Simulation summary

Q: What does r2SCAN give for AlLaPbS4 (P21/m, monoclinic)?
A: The mean distance from the Pb site to its 8 nearest neighbours is 3.173 Å.